Calculated properties

1. Ni5FeO6 (C2/m): SevenNet-0 (machine-learned potential) (remark: not the ground state) average volume per atom 9.6 Å3/atom